DFT results

Crystal  Symmetry  Case  Method  Remark  Result
the reaction Ir(CH3)F5* + H* → IrF5* + CH4* on Al/Ir-terminated IrAl(110)  -  -  harmonic transition-state theory on r2SCAN+rVV10//rev-vdW-DF2  the same calculation in rev-vdW-DF2 missed its lab check on barriers; only an estimate, as no saddle converged  log10 of the forward rate constant in s⁻¹ at 200 °C, per site at unit coverages 1.2; log10 of the forward rate constant in s⁻¹ at 300 °C, per site at unit coverages 3.6; log10 of the forward rate constant in s⁻¹ at 400 °C, per site at unit coverages 5.2; log10 of the reverse rate constant in s⁻¹ at 300 °C, per site at unit coverages -5.4
β-Si$_3$N$_4$ (0001) facet functionalized with NH$_2$ at 6.0/nm² and NH at 6.0/nm²  -  surface N atom (bonded to 2 H, and to C of the adsorbate; 1.7 Å above the adsorbate-free surface's top heavy atom) beside reacted MeCHO (turned into C2H6NO (with NH2 from the slab, on Si)), coverage 0.67 per nm²  PBEsol ΔSCF on r2SCAN+rVV10 geometries  its lab check passed, but had no case like this; other products may be lower  N 1s BE (vs. E$_{vac}$ of the adsorbate-free surface, one-point calibration to experiment) 403.10 eV; XPS chemical shift of N 1s from the substrate component 2.55 eV
amorphous In-Ga-Zn-O (In:Ga:Zn = 2:1:3)  -  O atom (neighbours Ga at 1.83 Å (which has 4 O), Zn at 1.95 Å (4 O), In at 2.10 Å (6 O); H at 2.20 Å; 2.2 Å from the defect) at interstitial H (charge 0; as H on metal; nearest metals Zn at 1.8 Å, Zn at 1.9 Å, Zn at 2.6 Å, Ga at 2.6 Å and Zn at 3.0 Å)  HSE06 on r2SCAN geometries  a learned potential made the glass; the structure isn't a minimum in HSE06; this form is never the stable one in HSE06  isotropic component of the ¹⁷O hyperfine tensor -21.4 MHz; ¹⁷O HFC tensor principal value of least magnitude -4.3 MHz; ¹⁷O HFC tensor principal value of intermediate magnitude -4.5 MHz; largest-magnitude principal value of the ¹⁷O hyperfine tensor -55.3 MHz
monoclinic HfO2(010) between W(110) electrodes with 5.6 more O per nm²  -  mean line of the regular Hf atoms 3 to 5.5 Å from the metal in the monoclinic HfO2(010) in a stack  LAK ΔSCF on r2SCAN geometries  one small model of the interface; the oxide's binding energies are probably too high  E$_B$^F(Hf 4f, solid) − E$_B$^V(Hf 4f, HfF$_4$ gas) -8.29 eV
Mo(110) with a terrace O density of 8.0 per nm²  -  etch step *MoO + *O → MoO2(g) (the Mo is an adatom, and takes O from the terrace), 1.12 nm² cell  r2SCAN+rVV10  not checked against measurements; the initial surface has a lower form; the open-shell product is less sure  ΔE$_{rxn}$ (to separated products) 4.97 eV
an extra Ge atom in amorphous Si3N4  -  charge 0, mean over cells' lowest sites  DFT-r2SCAN  a learned potential made the glass; the guest binds to a flaw of the glass in some cells  atoms-in-molecules (AIM) charge on Ge 0.63 e; M$_{tot}$ 0 Bohr magnetons
2H-molybdenum disulfide  No. 194  Pd replacing Mo (Pd$_{Mo}$)  DFT-HSE06  a less sure level; less sure for a partly filled d or f shell; a lower state may be missing  acceptor ionization energy (-/0) 0.57 eV; (-/0) thermodynamic transition level below the conduction band edge 0.88 eV
O vacancy near the amorphous HfO$_2$/amorphous In$_2$O$_3$ interface  -  2.4 Å into the amorphous In2O3 from interface 1, total charge 0, reaction: the O vacancy + H2 → 2 H on its cations  r2SCAN+rVV10 + transition-state theory with a kT/h prefactor  one path at one site in one model; a route with other bond changes is lower; may include a change elsewhere in the stack; not checked against measurements  base-10 logarithm of the reverse rate constant (s⁻¹) including zero-point energy at 125 °C 1.2; base-10 logarithm of the reverse rate constant (s⁻¹) including zero-point energy at 400 °C 6.2